Simulation summary

According to r2SCAN, La₂NiPt₄Sn₃ [P4̄m2] has a density of 11.3 g/cm³. According to r2SCAN, Sr₂Ag₃RuO₆ [C2/m] has a density of 5.81 g/cm³.